Simulation summary

PBEsol ΔSCF on r2SCAN+rVV10 geometries run on bare Rh(111), surface Rh atom (bonded to H and 9 Rh; level with the adsorbate-free surface's top heavy atom; one of 2 alike) beside reacted SiH2I2 (split into SiH (on Rh), H (on Rh) and 2 × I (on Rh)), coverage 1.01 per nm² (remark: its lab check passed, but had no case like this; other products may be lower) finished: Rh 3d5/2 BE (vs. EF, one-point calibration to experiment) = 306.73 eV, Rh 3d5/2 core-level shift with respect to the substrate line = -0.49 eV